DFT results

rev-vdW-DF2//r2SCAN+rVV10 gives WF6 on defective single-layer MoS2 (unsupported), with 1 in 16 S sites of the top S layer vacant (intact molecule, surface coverage 0.72 nm^-2) (remark: not checked against measurements) an adsorption energy (negative if bound) of -0.27 eV.
r2SCAN+rVV10 predicts that ZnMe2 adsorbed on bare Mo(110) (intact molecule, surface coverage 0.89 nm^-2) (remark: this method missed its lab check; at best metastable, as a reacted form is lower in r2SCAN+rVV10) has an adsorption energy (negative if bound) of -1.65 eV.
RPBE-D3//r2SCAN+rVV10 gives phenol adsorbed on Si(100)-(2×1), with one H on each dimer atom (coverage 0.85 per nm², intact) (remark: not checked against measurements) an adsorption energy (negative if bound) of -0.36 eV.
optB88-vdW//rev-vdW-DF2 predicts that HN(CH3)2 adspecies on the Si termination of CoSi2(111) (remark: the same calculation in rev-vdW-DF2 missed its lab check) has an adsorption energy (negative if bound) of -1.25 eV and a formation energy (against CH4(g), NH3(g) and H2(g)) of 0.63 eV.
r2SCAN+rVV10//rev-vdW-DF2 gives HN(CH3)2 adsorbed on Si/Ti-terminated Ti5Si3(0001) (remark: the same calculation in rev-vdW-DF2 missed its lab check; run without spin, with rev-vdW-DF2's change with spin added; the program warned about an electronic state) an adsorption energy (negative if bound) of -1.53 eV and a formation energy (against CH4(g), NH3(g) and H2(g)) of 0.59 eV.
RPBE//rev-vdW-DF2 gives (CH3)3CNH2 adsorbed on Ir(111) (remark: the same calculation in rev-vdW-DF2 missed its lab check) an adsorption energy (negative if bound) of -0.43 eV and a formation energy (against CH4(g), NH3(g) and H2(g)) of 2.90 eV.
RPBE//rev-vdW-DF2 predicts that SiO* on Ru(0001) (remark: the same calculation in rev-vdW-DF2 missed its lab check) has an adsorption energy (negative if bound) of -2.14 eV and a formation energy (against H2O(g), SiH4(g) and H2(g)) of -0.79 eV.
r2SCAN+rVV10 predicts that COS adsorbed on the clean NiAl(110) surface (intact molecule, surface coverage 1.08 nm^-2) (remark: this method missed its lab check; at best metastable, as a reacted form is lower in r2SCAN+rVV10) has an adsorption energy (negative if bound) of -1.20 eV.